BuOH adsorbed on amorphous SiO2 with 2.1 OSiMe3 and 2.1 OH per nm², coverage 0.69 per nm², intact by r2SCAN+rVV10 (remark: not checked against measurements; distant slab atoms move, so it may depend on the cell's size; one small patch, and a learned potential made the glass; the surface is metastable, as it has a lower form) -> adsorption energy (negative if bound) -0.93 eV
iPrOH adsorbed on Si(111), with one H on each top Si atom, 0.87 intact molecules per nm² by RPBE-D3//r2SCAN+rVV10 (remark: not checked against measurements) -> adsorption energy (negative if bound) -0.26 eV